DFT results

Formula	Symmetry	Case	Functional	Result
Co2MgO3	P3m1, no. 156	-	PET-OMat-S (machine-learned potential)	lowest optical phonon at the zone centre (negative if imaginary) 82.24 cm⁻¹
SnHfO4	R-3m, no. 166	-	SevenNet-l3i5 (machine-learned potential)	volume 11.2 Å³ per atom
ordered W0.5Mo0.5S2	-	sheet, -1.5% in-plane biaxial strain	PBE	electron affinity 3.92 eV
CoNa3P2O8	C2/c, no. 15	-	PBE+U	formation energy -2.39 eV per atom